Computed values

K2ZnGeS4 (P42/nnm) | r2SCAN+rVV10 | formation energy ΔEcp relative to the most competing phases 43 meV per atom
InNbTi₂ (P4/mmm, No. 123) | r²SCAN | formation energy ΔEcp relative to the most competing phases -17 meV per atom | density of states at the Fermi level 0.92 per eV per atom
Al₄Ir₃Rh (P4/mmm, No. 123) | r²SCAN | formation energy ΔEcp relative to the most competing phases -1 meV per atom | density of states at the Fermi level 0.24 per eV per atom
CaO₆SrZr₂ (P4₂mc, No. 105) | r²SCAN | formation energy ΔEcp relative to the most competing phases 5 meV per atom
O₅Tl₄U (I4/m, No. 87) | r²SCAN | formation energy ΔEcp relative to the most competing phases -9 meV per atom
Bi₂HfMgO₆ (P2₁/c, No. 14) | r²SCAN | formation energy ΔEcp relative to the most competing phases 48 meV per atom
BBeHf (P6₃/mmc, No. 194) | r2SCAN+rVV10 | formation energy ΔEcp relative to the most competing phases 6 meV per atom | density of states at the Fermi level 0.31 per eV per atom
ClSe₃Tl (P2, No. 3) | r2SCAN+rVV10 | formation energy ΔEcp relative to the most competing phases 47 meV per atom
Ir₂NaSi₂ (I4/mmm, No. 139) | r²SCAN | formation energy ΔEcp relative to the most competing phases -44 meV per atom | density of states at the Fermi level 0.45 per eV per atom
H₃Tc₄ (Fd-3m, No. 227) | r²SCAN | formation energy ΔEcp relative to the most competing phases 157 meV per atom | density of states at the Fermi level 0.65 per eV per atom
Li3BN2 (C2/c) | r2SCAN+rVV10 | formation energy ΔEcp relative to the most competing phases 18 meV per atom
RhSb₂TcZr₂ (P-4m2, No. 115) | r²SCAN | formation energy ΔEcp relative to the most competing phases 162 meV per atom | density of states at the Fermi level 1.21 per eV per atom
CePt₅Si (P4/mmm, No. 123) | r²SCAN | formation energy ΔEcp relative to the most competing phases 33 meV per atom | density of states at the Fermi level 0.45 per eV per atom
tetragonal Ba₂CuO₆Tl₂ | r²SCAN | formation energy ΔEcp relative to the most competing phases 0 meV per atom
AgNO₃·H₂O (C2, No. 5) | r2SCAN+D4 | formation energy ΔEcp relative to the most competing phases 21 meV per atom
CaGeP2S6 (P21) | r2SCAN+rVV10 | formation energy ΔEcp relative to the most competing phases 24 meV per atom
Cs₂CuI₆Sc (Fm-3m, No. 225) | r2SCAN+rVV10 | formation energy ΔEcp relative to the most competing phases 64 meV per atom
Nb₂Ti (P-3m1, No. 164) | r²SCAN | formation energy ΔEcp relative to the most competing phases 14 meV per atom
CuAlGeSiAs4 (I-4) | r²SCAN | formation energy ΔEcp relative to the most competing phases 1 meV per atom
BaBi2O4 (C2/m) | r²SCAN | formation energy ΔEcp relative to the most competing phases -29 meV per atom
AgAl₂Cl₈K (I-4, No. 82) | r2SCAN+rVV10 | formation energy ΔEcp relative to the most competing phases 29 meV per atom
CHf₂NTi₄ (Immm, No. 71) | r²SCAN | formation energy ΔEcp relative to the most competing phases 38 meV per atom | density of states at the Fermi level 0.61 per eV per atom
ClRhTe (C2/m, No. 12) | r2SCAN+rVV10 | formation energy ΔEcp relative to the most competing phases 5 meV per atom
C₄RuSc₃ (Immm, No. 71) | r²SCAN | formation energy ΔEcp relative to the most competing phases -93 meV per atom | density of states at the Fermi level 0.32 per eV per atom